First-principles data

Q: What does PBEsol give for Na substituting for Ge in pyrite-type GeN2 (Pa-3) (1 in 8)?
A: The theoretical widest band gap in the vicinity of the Fermi level is 1.622 eV and the theoretical E_LUMO − E_HOMO is 0.000 eV.

Task: estimate the LDA result for a neutral N interstitial in InAl7N8 (Cm) (32-atom cell, from the pure elements) (remark: doubtful: it includes the strain energy of another functional's geometry).
Answer: formation enthalpy 3.3 eV

Q: What does PBEsol give for a neutral Lu vacancy in LuScB2O6 (R-3) (40-atom cell)?
A: The theoretical widest band gap in the vicinity of the Fermi level is 4.217 eV and the theoretical E_LUMO − E_HOMO is 0.000 eV.

Task: estimate the PBEsol result for Fe2NiAl3 (P4/mmm).
Answer: a-axis length 2.862 Å and c lattice constant 8.449 Å

Task: estimate the r2SCAN+rVV10 result for In(Sb) in Rh7Yb4Sb6 (Im-3m) (substituted fraction x = 1/24) (remark: doubtful: it includes the strain energy of another functional's geometry).
Answer: ΔE_sub 0.6 eV

Task: estimate the r2SCAN+rVV10 result for neutral C(i) in Ti6CO2 (P-31m) (calculated in a cell of 27 atoms).
Answer: near-Fermi-level density of states (DOS, window half-width ≈ 0.4 eV) 0.673 states/eV per atom

Task: estimate the r2SCAN result for LaPdHg (P-62m).
Answer: volume 24 A^3/atom

Q: What does rMGGAC give for a (001)-oriented film of Cr2TeO6 (roughly 9 Å in thickness, outermost O sites occupied by Se) (remark: doubtful)?
A: The workfunction is 4.8 eV.

Task: estimate the LDA result for the (100) surface of PtGaSi (P4/nmm) (10.3 Å film).
Answer: theoretical energy gap 0.0 eV

Task: estimate the HSE06+D3(BJ) result for neutral Li(i) in Sn2NbS6 (R-3) (calculated in a cell of 36 atoms).
Answer: near-Fermi-level density of states (DOS, window half-width ≈ 0.4 eV) 0.203 states/eV per atom

Task: estimate the PBEsol result for Ge substituting for Al (next to 3 Cu and 3 Pt) in Pt2NiCuAl6 (P3m1) (1 in 24).
Answer: ΔE_sub 1.2 eV

Task: estimate the HSE06 result for a (101)-oriented Pd2Pt4Mg2B surface (I4/mmm) (13.9-Å-thick slab).
Answer: theoretical energy gap 0.0 eV

Q: What does PBEsol give for the (001) surface of Ca5Pd2 (C2/c) (3.8 Å film)?
A: The near-Fermi-level density of states (DOS, window half-width ≈ 0.2 eV) is 0.532 states/eV per atom.

Task: estimate the HSE06 result for AlLiFr2F6 (P-3m1).
Answer: a-axis length 6.409 Å and c lattice constant 5.048 Å

Q: What does HSE06 give for a (100)-oriented TlLu2F7 surface (Cmmm) (3.4-Å-thick slab)?
A: The theoretical direct gap Eg,dir is 6.843 eV.

Q: What does HSE06 give for a neutral Cs vacancy in CsGdMnSe3 (Cmcm) (36-atom cell) (remark: not the ground state)?
A: The theoretical widest band gap in the vicinity of the Fermi level is 1.754 eV, the total spin moment ms of the cell is 71 μ_B and the maximum local spin moment is 6.898 μ_B.

Task: estimate the SevenNet-l3i5 (machine-learned potential) result for Sn2CaK2S4 (C2/m) (remark: without LO-TO splitting).
Answer: highest optical phonon frequency at Γ 292 1/cm

Task: estimate the PBEsol result for a (100)-oriented Ag2Au4Pd5 surface (P-1) (9.5-Å-thick slab).
Answer: workfunction 5.1 eV

Q: What does MGGAC give for neutral V(Rb) (site 3 of 3) in Rb3FrTe2 (P-4m2) (calculated in a cell of 24 atoms)?
A: The total spin moment ms of the cell is 1.004 μ_B and the maximum local spin moment is 0.107 μ_B.

Task: estimate the PBEsol result for a (0001)-oriented W3Te4 surface (R-3) (7.8-Å-thick slab).
Answer: surface energy σ 0.9 J/m^2

Q: What does HSE06 give for a (010)-oriented IrCuS2 surface (P2_1/m) (12.5-Å-thick slab)?
A: The ionization potential (IP) is 5.8 eV.

Task: estimate the HSE06 result for B(N) in Zr5Ge3N (P6_3/mcm) (substituted fraction x = 1/4).
Answer: ΔE_sub 2.6 eV

Task: estimate the r2SCAN result for a (010)-oriented Ga2Ge2O7 surface (P2_1/c) (14.6-Å-thick slab).
Answer: theoretical energy gap 2.7 eV

Task: estimate the PBEsol result for a (10-10)-oriented film of Pt2Fe (around 15 Å in thickness).
Answer: a-axis length 4.309 Å, unit-cell edge length b 5.313 Å, average nearest-neighbor distance ⟨dNN⟩ 2.505 Å and distance between the outermost atomic planes 13.47 Å

Task: estimate the r2SCAN result for Al(Hg) (site 1 of 2) in Hg2Cd3MgS6 (Cm) (substituted fraction x = 1/6).
Answer: ΔE_sub -1.6 eV

Q: What does r2SCAN give for SnAg2Te3 (Fdd2)?
A: The theoretical widest band gap in the vicinity of the Fermi level is 0.594 eV and the theoretical E_LUMO − E_HOMO is 0.051 eV.
In the lab, SnAg2Te3 (phase not stated) shows a band gap of 0.08 eV (electrical).

Task: estimate the PET-OMat-S (machine-learned potential) result for neutral V(Co) in Cu3Co3Te8 (R-3m) (28-atom simulation cell, with respect to the elemental phases).
Answer: formation enthalpy 1.2 eV

Q: What does HISS give for a (001)-oriented VCa3N3 surface (Cmcm) (10.0-Å-thick slab)?
A: The ionization potential (IP) is 3.5 eV.

Q: What does HSEsol give for Ti3Hf3TeS5Se6 (P31m) (dopant pair: middle)?
A: The theoretical widest band gap in the vicinity of the Fermi level is 0.387 eV and the theoretical E_LUMO − E_HOMO is 0.387 eV.

Q: What does HSE12s give for a (110)-oriented OsLaRb2O6 surface (Fm-3m) (6.0-Å-thick slab)?
A: The theoretical energy gap is 0.0 eV.

Q: What does r2SCAN give for Cd(Au) in AuBe12 (I4/mmm) (substituted fraction x = 1/4)?
A: The ΔE_sub is 1.3 eV.

Task: estimate the WC result for CuSiF6 (P-1) (remark: doubtful: it includes the strain energy of another functional's geometry).
Answer: E_f -2.4 eV atom⁻¹